Calculated properties

We ran DFT (PBEsol) on MoAlSb in I4mm, #107 and found that its volume per atom is 16.8 Å³/atom.
When CaLaCoGa in F-43m, #216 is calculated with HSEsol (remark: not the ground state), the elastic stiffness c44 is 39.08 GPa, the largest local magnetic moment (spin contribution) is 1.985 μ_B, the polycrystalline Poisson's ratio ν (Hill average) is 0.247, the vL (polycrystal) is 4.110 km/s, the isotropic aggregate VS is 2.382 km/s and the θD^el is 271.6 K.
We ran MS2 on Hf4C3N in Pm-3m and found that its volume per atom is 12.0 Å³/atom.
We ran DFT-LDA on Sc2HfCu in P4/mmm, #123 (uniaxially strained by -0.5% along [001]) and found that its mean density of states in a window of roughly ±0.2 eV centred on EF is 1.002 states/eV per atom and its average band velocity magnitude at EF is 2.867 10⁵ m/s.
We ran HSE06 hybrid DFT on CuAu2Zn in P4/mmm and found that its bulk modulus K is 131 GPa.
We ran r²SCAN+SOC on SrAuZn3 in I4mm, #107 and found that its E_form is -0.41 eV per atom.
When BaCaAu4Si4 in Cmmm is calculated with r2SCAN meta-GGA, the volume per atom is 20.1 Å³/atom.
We ran DFT (PBEsol) on ordered Ga0.875Al0.125As0.875P0.125 in R3m, #160 and found that its bulk modulus K is 71 GPa.
When Ba2ZnTe2F2 in P-4m2, #115 (strained +1.12% in shear between [001] and [100]) is calculated with SevenNet-0 (machine-learned potential), the E(ε) − E(0) is 0.216 meV atom⁻¹ and the τ_shear is 0.227 GPa.
When TiMnRu2 in P4/mmm, #123 is calculated with AM05 (remark: doubtful: it includes the strain energy of another functional's geometry), the E_form is -0.32 eV per atom.
We ran r2SCAN meta-GGA on RbCdYF6 in P312, #149 and found that its volume per atom is 20.0 Å³/atom.
We ran DFT (PBEsol) on ordered GaMo0.5W0.5O4F in P-4m2, #115 and found that its calculated lowest direct bandgap is 3.237 eV.
We ran r2SCAN meta-GGA on SnSi6C in P-42m (+2.4% biaxial strain in the (001) plane) and found that its E(ε) − E(0) is 10.84 meV atom⁻¹ and its average in-plane stress (tensile positive) is 3.794 GPa.
When ZnTl2 in I4/mcm, #140 is calculated with HSE06 hybrid DFT, the calculated band gap is 0.00 eV.
We ran MACE-MPA-0 (machine-learned potential) on MgPt6Sn in P4/mmm, #123 and found that its volume per atom is 16.1 Å³/atom.
When wurtzite aluminum antimonide ((0001) plane strained biaxially by -2.25%) is calculated with DFT (PBEsol), the lowest optical phonon frequency at Γ (imaginary shown as negative) is 42.33 cm-1, the isotropic average of the lattice thermal conductivity tensor at room temperature is 28.92 W m⁻¹ K⁻¹, the in-plane (⊥ c) lattice thermal conductivity at room temperature is 28.09 W m⁻¹ K⁻¹, the c-axis component of the lattice thermal conductivity tensor at room temperature is 30.59 W m⁻¹ K⁻¹ and the isotopically pure lattice thermal conductivity κ_pure at room temperature, averaged over x, y and z is 29.45 W m⁻¹ K⁻¹. Experiment gives unstrained AlSb (F-43m) a thermal conductivity of 0.57 W/(cm K) (300 K, lattice part) and a thermal conductivity of 0.6 W/(cm K) (298 K, lattice part).